Computed values

BaAg2Pb2 (I4/mmm) | PET-OMAD-S (machine-learned potential) (remark: without LO-TO splitting) | ω_max(Γ): 128 cm^-1
Sn3Si7 (R3m) | GFN1-xTB (tight binding) (remark: without LO-TO splitting) | ω_max(Γ): 494 cm^-1
Li2CdI4 (I-42m) | BEEF-vdW (remark: doubtful: the result may have an error that comes from the set-up or the analysis; without LO-TO splitting) | ω_max(Γ): 251 cm^-1
TaCrSiC3 (P3m1) | PET-OMat-S (machine-learned potential) (remark: without LO-TO splitting) | ω_max(Γ): 716 cm^-1
NbReMo2Se8 (Pmm2), +3% biaxial strain in the (010) plane | rVV10 (remark: without LO-TO splitting) | ω_max(Γ): 290 cm^-1
TaV3 (Fm-3m) | HSE06 hybrid DFT (remark: without LO-TO splitting) | ω_max(Γ): 232 cm^-1
K2GeClBr3 (Immm) | rev-vdW-DF2 (remark: without LO-TO splitting) | ω_max(Γ): 131 cm^-1
Ca5S4Se (I4/mmm) | r2SCAN meta-GGA (remark: without LO-TO splitting) | ω_max(Γ): 310 cm^-1